Computed values

| Formula | Space group | System | Functional | Result | expt. |
|---|---|---|---|---|---|
| alpha-Co(0001) surface | P63/mmc | d_slab = 17.9 Å | EAM (force field) | γ_surf 2.3 J/m2 | Co (β (HCP), P63/mmc): mean surface energy = 2.1 J/m² |
| Ga2CoZr(010) surface | Cmcm | d_slab = 9.4 Å | PBEsol | electronic density of states near the Fermi level (within about 0.2 eV) 0.768 states/eV per atom | - |
| AuFeLa3(010) surface | C2/m | d_slab = 5.7 Å | PBEsol | total magnetic moment per atom 0.0 μB/atom | - |
| VN(110) surface | I41md | d_slab = 7.5 Å | WC | ionization potential 3.2 eV | - |